AgNaBr2 in R-3m by PBE+D3 -> formation energy -1.14 eV/atom
CdPbAs2 in P-4m2 by DFT-PBEsol -> volume 29.3 Å³/atom
Mn3Ga in Pm-3n by MACE-MPA-0 (machine-learned potential) (remark: not the ground state; without LO-TO splitting) -> highest zone-center phonon frequency 240 cm-1
Pb2CGe in Pm by DFT-PBEsol -> mean distance from the Pb site to its first shell of neighbours 2.962 Å
ordered Sn0.5Ge0.5S in P21/m by rev-vdW-DF2 -> formation energy -0.48 eV/atom
rhombohedral CsGeBr3 by DFT-PBEsol -> bulk modulus 15 GPa
Na in P63/mmc by DFT-PBEsol -> resistivity times mean free path, ρλ (in the basal plane) 13.93 10⁻¹⁶ Ω m², resistivity times mean free path, ρλ (along c) 13.90 10⁻¹⁶ Ω m², energy relative to the bcc structure -1.71 meV/atom
ordered Sn0.5Ge0.5 in Imm2, (100) plane strained biaxially by -1.2% by DFT-PBEsol -> volume 28.2 Å³/atom